{"formula": "gas-phase reaction GeH3(NEt2) → GeH3 + NEt2", "xc": "PBE0-D3(BJ)", "remark": "not checked against measurements", "bond-breaking enthalpy at 298 K [kJ mol⁻¹]": 274.8, "molar reaction entropy Δ_rS_m at 298 K and 1 bar [J/(mol K)]": 170}
{"formula": "a 5-layer stack of WSe2 in AbA CaC AcA CbC BcB stacking", "case": "sites lettered from the bottom, anions in capitals", "xc": "HSE06-D3(BJ) on r2SCAN+rVV10 geometries", "remark": "not checked against measurements", "potential step (top vacuum minus bottom vacuum) [mV]": -0.9, "out-of-plane 2D polarisation (positive upwards) [pC/m]": -0.008}
{"formula": "bare Cu(111)", "case": "surface Cu atom (bonded to 9 Cu, and to Hf of the adsorbate; 0.1 Å below the adsorbate-free surface's top heavy atom) beside the adsorbed product of the step HfCl4 → HfCl3* + Cl*, coverage 1.14 per nm²", "xc": "RPBE ΔSCF on r2SCAN+rVV10 geometries", "remark": "its lab check passed, but had no case like this; the product may have lower forms", "Cu 2p3/2 core-level binding energy relative to E_F (calibrated against one experimental peak) [eV]": 933.26, "binding energy offset of the copper 2p3/2 photoemission peak from the substrate's own peak [eV]": 0.45}
{"formula": "α-MoSi2", "sg": "I4/mmm", "case": "(111) top surface, current along [1-10], single crystal with fully diffuse surfaces", "xc": "r2SCAN + a Boltzmann size-effect model", "remark": "not checked against measurements; its bulk resistivity comes from a calculation that missed its lab check", "electrical resistivity as a 5 nm thin film at 295 K [μΩ cm]": 69.6, "electrical resistivity as a 10 nm thin film at 295 K [μΩ cm]": 46.3, "electrical resistivity as a 20 nm thin film at 295 K [μΩ cm]": 33.0}